{"compound": "AlNiSc", "space_group": "Cmcm, #63", "method": "DFT (r2SCAN)", "density [g/cm³]": 4.71, "energy above competing phases [meV/atom]": 24, "cohesive energy [eV/atom]": 4.71, "states at Fermi level [per eV per atom]": 0.60}
{"compound": "Zn3Mo", "space_group": "Pm-3m, #221", "method": "DFT (r2SCAN)", "density [g/cm³]": 8.66, "energy above competing phases [meV/atom]": -43, "cohesive energy [eV/atom]": 2.59, "states at Fermi level [per eV per atom]": 0.21}
{"compound": "TiCaF6", "space_group": "Fm-3m, #225", "method": "DFT (PBE)", "shear modulus [GPa]": 24, "Young's modulus [GPa]": 63}
{"compound": "Eu2CN2Cl2", "space_group": "C2/m, #12", "method": "DFT (PBE)", "formation energy [eV per atom]": -1.5}
{"compound": "ordered Cs0.5Rb0.5TcCl3", "space_group": "Fm-3m, #225", "method": "hybrid DFT (HSE06)", "computed least direct gap [eV]": 3.20, "density [g/cm³]": 3.55}
{"compound": "Os3C5O5Br7", "space_group": "P1", "method": "r2SCAN+rVV10", "remark": "the magnetic order is undecided", "largest atomic moment [μB]": 0.38, "magnetisation [T]": 0.00, "lead of parallel spins over the best other order [meV per magnetic atom]": 0.0}
{"compound": "Ru3MnC", "space_group": "Pm-3m, #221", "method": "DFT (PBE)", "density [g/cm³]": 9.56, "energy above competing phases [meV/atom]": 207, "cohesive energy [eV/atom]": 6.22, "states at Fermi level [per eV per atom]": 0.68}
{"compound": "BeIr3B2", "space_group": "P63/mmc, #194", "method": "DFT (r2SCAN)", "bulk modulus [GPa]": 292}
{"compound": "HAsO3", "space_group": "Cm, #8", "method": "r2SCAN+rVV10", "density [g/cm³]": 4.32, "energy above competing phases [meV/atom]": 32, "cohesive energy [eV/atom]": 3.98}
{"compound": "Ni2MgLuAs2", "space_group": "P63/mmc, #194", "method": "DFT (r2SCAN)", "density [g/cm³]": 7.95, "energy above competing phases [meV/atom]": 40, "cohesive energy [eV/atom]": 4.31, "states at Fermi level [per eV per atom]": 0.40}
{"compound": "ordered Hg0.5Cd0.5F2", "space_group": "I41/amd, #141", "method": "hybrid DFT (HSE06)", "computed band gap [eV]": 3.6}
{"compound": "HfRu2P2", "space_group": "I4/mmm", "method": "DFT (PBE)", "magnetic moment [μB per atom]": 0.0}
{"compound": "spherocobaltite (CoCO3)", "lab value": "density 4.13 g/cm³ (sphaerocobaltite)", "method": "r2SCAN+U", "density [g/cm³]": 4.22, "energy above competing phases [meV/atom]": -152}
{"compound": "θ-Al2O3", "space_group": "C2/m", "lab value": "density 3.56 g/cm³ (θ, 293 K); Al2O3 (phase not stated): cohesive energy 3076 kJ/mol (298 K, standard enthalpy of atomisation)", "method": "DFT (r2SCAN)", "density [g/cm³]": 3.62, "energy above competing phases [meV/atom]": 22, "cohesive energy [eV/atom]": 6.43}
{"compound": "MgBa2P2", "space_group": "Ibam, #72", "method": "DFT (PBE)", "magnetic moment [μB per atom]": 0.0}
{"compound": "V2P", "space_group": "P-62m", "method": "DFT (r2SCAN)", "volume [Å³ per atom]": 12}
{"compound": "NaAl2SbTe2", "space_group": "I-4m2", "method": "HSEsol", "computed least direct gap [eV]": 1.74, "density [g/cm³]": 3.92, "energy above competing phases [meV/atom]": 45}
{"compound": "TlNaBr2", "space_group": "I41/amd, #141", "method": "r2SCAN+rVV10", "formation energy [eV per atom]": -1.3}
{"compound": "VTiO4", "space_group": "C2221, #20", "method": "r2SCAN+U", "formation energy [eV per atom]": -2.9}
{"compound": "WCr2AlO8", "space_group": "Imm2, #44", "system": "element: Cr", "method": "PBEsol+U+V (U and V by linear response)", "largest moment of an atom by PBEsol+U+V [μB]": 2.41}
{"compound": "Cu4Na5O9", "space_group": "C2/m, #12", "method": "DFT (r2SCAN)", "volume [Å³ per atom]": 12}
{"compound": "BeMoB", "space_group": "I41md, #109", "method": "DFT (r2SCAN)", "bulk modulus [GPa]": 260}
{"compound": "AgSe3S6", "space_group": "C2, #5", "method": "DFT (PBE)", "magnetic moment [μB per atom]": 0.0}
{"compound": "Co2ZnF6", "space_group": "P42/mnm, #136", "method": "r2SCAN+U", "volume [Å³ per atom]": 12}
{"compound": "MgLaKSb2", "space_group": "P3m1, #156", "method": "DFT (r2SCAN)", "formation energy [eV per atom]": -0.9}
{"compound": "WCrO3", "space_group": "R32, #155", "method": "r2SCAN+U", "formation energy [eV per atom]": -2.0}
{"compound": "SnHf14", "space_group": "R-3, #148", "method": "a learned potential, quasi-harmonic to first order, on a structure that the potential relaxed and DFT didn't", "mean linear thermal expansion at 300 K by a learned potential [10⁻⁶/K]": 6.6, "mean linear thermal expansion from 300 to 1000 K by a learned potential [10⁻⁶/K]": 6.7, "mean Grüneisen parameter at 300 K by a learned potential": 1.16, "thermal pressure coefficient at 300 K by a learned potential [MPa/K]": 2.11, "thermal expansion along a at 300 K by a learned potential [10⁻⁶/K]": 6.8, "thermal expansion along b at 300 K by a learned potential [10⁻⁶/K]": 6.8}
{"compound": "Mn3(AsO4)2", "space_group": "R-3m", "method": "r2SCAN+U", "magnetic moment [μB per atom]": 0.0}
{"compound": "Pd2Co", "space_group": "I4/mcm, #140", "method": "DFT (PBE)", "largest atomic moment [μB]": 2.03, "magnetisation [T]": 0.70, "size of the spin polarisation at Fermi level [%]": 76, "lead of parallel spins over the best other order [meV per magnetic atom]": 42}
{"compound": "PdIF", "space_group": "Pca21, #29", "method": "rev-vdW-DF2", "computed least direct gap [eV]": 0.25}
{"compound": "TaHfCrO6", "space_group": "P42nm, #102", "method": "DFT (PBE)", "density [g/cm³]": 8.02, "energy above competing phases [meV/atom]": 28, "cohesive energy [eV/atom]": 6.94}
{"compound": "GaCoTaLi", "space_group": "F-43m, #216", "method": "DFT (PBE)", "density [g/cm³]": 9.45, "cohesive energy [eV/atom]": 4.42, "states at Fermi level [per eV per atom]": 0.23}